Computed values

compound; space group; measured; method; E_form [eV per atom]
BaTa4O6; No. 123; -; r2SCAN; -2.67
ZnTeO3; No. 61; formation enthalpy = -717.4 kJ/mol (crystalline); r2SCAN+rVV10; -1.37
ordered W0.5Mo0.5S2; No. 174; -; r2SCAN+rVV10; -0.94
SiP2; Pnma; -; HSE06; -0.12